First-principles data

compound	case	functional	remark	change in the cell's dipole moment on adsorption (positive if its positive end points outward) [e Å]	zero-point correction to the adsorption energy [eV]	harmonic entropy of adsorption (250 °C, 1 bar) [J/(mol K)]
OH-terminated amorphous SiO$_2$ (4.1 OH nm⁻²)	1,3-diisopropylimidazol-2-ylidene adsorbed, 1.45 nm² surface unit cell	r²SCAN+rVV10	one patch of a glass that a learned potential made; the slab has a lower form	1.20	0.08	-197